First-principles data

formula  functional  breaking Mo-C bond distance at the TS [Å]  ν_imag of the transition state (magnitude, slab frozen) [cm^-1]  transition-state net Bader charge of the adsorbate [e]  ZPE correction to the forward barrier [eV]
reaction Mo(CH2CHCH2)(Cp)* → Mo(Cp)* + CH2CHCH2* on Mo(110)  rev-vdW-DF2  3.00  103  -0.92  0.00